PET-OMat-S (machine-learned potential) predicts that MgCdSnS3 (P3m1) has a heat of formation of -0.75 eV/atom.
r²SCAN gives Al2BNP2 (Cm) a heat of formation of -0.69 eV/atom.